Calculated properties

LDA gives CuPN2 in I-42d (-1.6% biaxial strain in the (110) plane) a computed energy band gap of 1.81 eV. PBEsol predicts that FeMn2Ti3 in P4/mmm has an electronic DOS in a window of about ±0.2 eV centered on the Fermi energy of 0.842 states/eV per atom, a spin polarization near EF of -30.39 % and a largest local spin magnetic moment μ_spin of 0.721 μB. EAM (force field) predicts that PdPt6Ti in P4/mmm (-2% biaxial strain in the (001) plane) has a volume of 15.1 A^3/atom. LDA gives AlScN2 in P4/nmm (remark: doubtful: it includes the strain energy of another functional's geometry) a heat of formation of -1.93 eV per atom. r2SCAN+D4 gives PoAlGaS4 in I-4 (remark: without LO-TO splitting) a highest Γ-point phonon frequency of 479 cm⁻¹. HSE06 predicts that Cu3Au-type SnPt3 (+2% biaxial strain in the (001) plane, other dimensions held) has a computed energy band gap of 0.00 eV. r2SCAN gives RuPb2 in I4/mcm (at 1.5 GPa) a unit-cell edge length a of 6.612 Å, a c-axis length of 5.900 Å, a ρ of 13.27 g/cc, an average nearest-neighbor distance ⟨dNN⟩ of 2.874 Å, a minimum first-shell distance around Ru of 2.874 Å and a maximum distance from Ru to its first-shell neighbors of 2.950 Å. vdW-DF3-opt2 predicts that NbHfO4 in I-4m2 has a bulk modulus B of 171 GPa. PET-OMAD-S (machine-learned potential) gives Zn2Mg2Se3Te in R3m a lowest ω_opt(Γ) (< 0 if imaginary) of 31.54 cm⁻¹. M05 gives PbMg2S3 in P-3m1 a computed direct band gap of 3.384 eV. r2SCAN0 gives NaClF2 in C2/m a computed energy band gap of 5.46 eV. MACE-MPA-0 (machine-learned potential) predicts that AlGa3Sb3As in Pm has a lowest ω_opt(Γ) (< 0 if imaginary) of 46.43 cm⁻¹.